Ni1 Te5 Ti1 (Cmcm, #63) (NSP calculation) was studied in r2SCAN+rVV10, where its ΔE_f equals -0.4 eV atom⁻¹.

Rh1 Y3 (Pnma, #62) was studied in r2SCAN+D4, where its ρ × λ (worst-case axis) equals 33.5 10⁻¹⁶ Ω m² and its ratio of the largest to the intermediate principal plasma frequency equals 1.1.